Computed values

Compound & Space group & Theory & Density [g/cm³] & Energy above competing phases [meV/atom] \\
\hline
Nd4SrS5F4 & P4/nmm, No. 129 & r2SCAN & 5.53 & 43 \\